Computed values

transition-state theory on RPBE with r2SCAN+rVV10's prefactor run on In adatom at a close-packed Cu(100) step (remark: the same calculation in r2SCAN+rVV10 missed its lab check on barriers; only a scale, as the barrier is under 3 kT) finished: hop frequency per pathway along the bottom of the step at 250 °C = 1.3e+11 s⁻¹, hop frequency per pathway along the bottom of the step at 400 °C = 2.3e+11 s⁻¹
transition-state theory on RPBE with r2SCAN+rVV10's prefactor run on Mn adatom at a close-packed Au(100) step (remark: the same calculation in r2SCAN+rVV10 missed its lab check on barriers) finished: hop frequency per pathway along the bottom of the step at 25 °C = 75000 s⁻¹, hop frequency per pathway along the bottom of the step at 100 °C = 2.7e+06 s⁻¹, hop frequency per pathway along the bottom of the step at 250 °C = 1.6e+08 s⁻¹, hop frequency per pathway along the bottom of the step at 400 °C = 1.6e+09 s⁻¹